First-principles data

PBEsol predicts that In7P5As2 (space group Imm2) (ordering with Imm2 symmetry, 48% of pairs unlike) has a total energy minus that of the Imm2 configuration in which 29% of pairs are unlike of -0.378 meV atom⁻¹.

PBEsol predicts that Sn2Si5Ge7 (space group Imm2) (ordering with Imm2 symmetry, 48% of pairs unlike) has a total energy minus that of the Imm2 configuration in which 29% of pairs are unlike of -5.662 meV atom⁻¹.

PBE predicts that Hg5S2Se2Te (space group C222) has a total energy minus that of the Imm2 configuration in which 29% of pairs are unlike of 0.103 meV atom⁻¹.